DFT results

Task: estimate the PBEsol on HSE06 geometries result for B on Al's site next to Ga on Al's site in wurtzite AlN (P63mc) (charge +1, spin 1/2, about C1 symmetry, nucleus: N with 4 Al at 1.87 to 1.90 Å, 2.9 Å from the atom with the most spin, the higher in isotropic coupling's size of 2 such).
Answer: isotropic ¹⁴N hyperfine coupling a 2.55 MHz, axial ¹⁴N hyperfine coupling b (A∥ = a + 2b) 2.91 MHz, quadrupole coupling eQVzz/h of ¹⁴N 0.22 MHz and net spin on the atom (in its Voronoi cell) 0.054 electrons